Simulation summary

transition-state theory on optB88-vdW//r2SCAN+rVV10 run on Ru (0001), bare, reaction Ru(EtCp)2 → C14H17Ru* + H* (by C-H scission; Ru(EtCp)2 = bis(ethylcyclopentadienyl)ruthenium) at a full inhibitor layer of hexamethyldisilazane (bound by SiMe3(NHSiMe3) → Si2C6H18N* + ½ H2; 1.9 per nm²), 1.57 nm² cell, gas at 10 Pa (remark: not checked against measurements; assumes that the H is carried off; with estimated vibrations) finished: log10(r_net / s⁻¹) per site at 150 °C, competing reactions neglected = -3.2, log10(r_net / s⁻¹) per site at 250 °C, competing reactions neglected = -2.9, log10(r_net / s⁻¹) per site at 350 °C, competing reactions neglected = -2.6
transition-state theory on optB88-vdW//r2SCAN+rVV10 run on amorphous Al2O3 with 7.2 OH/nm², reaction O-H* + MoCp2H2 → O-MoH2(C5H5)* + CpH (MoCp2H2 = bis(cyclopentadienyl)dihydridomolybdenum) at a full inhibitor layer of aniline (bound by aniline + OH* → C6H6N* + H2O; 4.5 per nm²), 1.11 nm² cell, gas at 10 Pa (remark: not checked against measurements; from a constrained structure, not a true saddle; one patch of a glass that a learned potential made; the final products' energy is unknown; the slab has a lower form; with estimated vibrations) finished: log10(r_net / s⁻¹) per site at 150 °C, competing reactions neglected = -86.8, log10(r_net / s⁻¹) per site at 250 °C, competing reactions neglected = -70.4, log10(r_net / s⁻¹) per site at 350 °C, competing reactions neglected = -59.2